DFT results

Crystal  Theory  Log10 of the forward rate constant in s⁻¹ (200 °C)  Log10 of the forward rate constant in s⁻¹ (300 °C)  Log10 of the forward rate constant in s⁻¹ (400 °C)  Log10 of the backward rate constant in s⁻¹ (300 °C, per site at unit coverages)
Ru(CH₃CH)* → Ru* + CH₃CH* on the Ru(0001) surface  harmonic transition-state theory on RPBE//rev-vdW-DF2  8.8  9.5  10.0  8.1